Simulation summary

- Ba5Nb4O15 (space group P-3m1), (01-11) surface, ending in Ba over O, from the bulk band edges: r²SCAN CBM depth below vacuum 1.68 eV